{"formula": "Ti5VNiPd", "sg": "#25", "case": "+4.5% (100) biaxial strain, out-of-plane dimension fixed", "xc": "DFT-PBEsol", "lowest optical phonon at the zone centre (negative if imaginary) [cm⁻¹]": 122.0}